With transition-state theory on rev-vdW-DF2//r2SCAN+rVV10, we obtain for the reaction O-H* + MoCl5 → O-MoCl4* + HCl at a full inhibitor layer of 1,3-diisopropylimidazol-2-ylidene (bound by IiPr + H* → C9H17N2*; 0.7 per nm²) on amorphous SiO$_2$ with 4.1 OH/nm² (supercell area 1.45 nm², p$_{gas}$ = 10 Pa) (remark: not checked against measurements; an unconfirmed saddle; one patch of a glass that a learned potential made; the slab has a lower form; with estimated vibrations) a log10 of the net rate per site in s⁻¹ at 250 °C, ignoring competing reactions of -3.8, a log10 of the net rate per site in s⁻¹ at 400 °C, ignoring competing reactions of -0.4 and a log10 of the net rate per site in s⁻¹ at 550 °C, ignoring competing reactions of -0.5.